With r2SCANh, we obtain for Al16InAg15Te8S24 (P1) a calculated E_gap of 1.96 eV.
Calculations on Be2SbI (I-42d) with G₀W₀@r2SCAN (with r2SCAN's spin-orbit coupling added) yield a calculated minimum direct band gap (G0W0+SOC) of 2.75 eV and a calculated G0W0+SOC direct–fundamental gap difference of 0.09 eV.
Calculations on Al2Cu3Ba (Cmmm) with r2SCAN meta-GGA yield a bulk modulus B_0 of 68 GPa.
Calculations on CdSiI2F4 (I-4) with r2SCAN meta-GGA yield a net magnetic moment μ of 0.00 μB per atom.
With r2SCAN+rVV10, we obtain for the (0001) surface of Pt3ScCs (P-3m1) a work function Φ of 1.75 eV.
With the study of a defect (r2SCAN, against HSE06's band edges), we obtain for interstitial Cl in CaSc2TeO7 (Cmcm) an E_f(defect) at E_F = (E_V + E_C)/2 for the most favorable chemical potentials of 4.42 eV and a mid-gap formation enthalpy ΔH_f of the Cl interstitial (Δμ_Cl = 0 relative to the element) of 3.22 eV.
With r2SCAN+U, we obtain for FeCuGe2O6 (C2/c) a shear modulus G of 36 GPa and an E of 95 GPa.
With r2SCAN+rVV10, we obtain for the (001) surface of Ga2CuLi4AsS8 (P-42m) (remark: may be polar) a γ_surf of 1.35 J/m2.
With r2SCAN meta-GGA, we obtain for NaB3C2N2 (P-6) a volume per atom of 11.3 Å^3/atom.
Measurements on TiHfO4 (Pbcn) find a density of 7.21 g/cm³. Calculations on TiHfO4 (C2/c) with r2SCAN meta-GGA yield a ρ_calc of 6.31 g/cm³, a ΔE vs. competing phases of 31 meV atom⁻¹ and an E_coh of 7.27 eV atom⁻¹.
With r2SCANh, we obtain for In7Y8SbO24 (P-1) an E_f of -2.76 eV atom⁻¹.
With r2SCAN+rVV10, we obtain for W17TiEuS35 (P3m1) a volume per atom of 18.3 Å^3/atom.